Computed values

amorphous SiO2 on monolayer MoS2, S atom (bonded to 3 Mo at 2.35 to 2.36 Å; 1.0 Å from the defect's centre; 1.8 Å into the monolayer MoS2 from the interface) at an S vacancy (charge +1; spin moment 1 μB; 1.5 Å into the monolayer MoS2 from the interface) in a stack by HSE06 ΔSCF on HSE06+D3(BJ) geometries (remark: atoms' shifts narrowly missed their lab check; one small model of the interface; the mean of any spin-split line; includes a wider rearrangement of the stack; atoms move off their sites) → S 2p binding energy shift with respect to the same atom without the defect 0.29 eV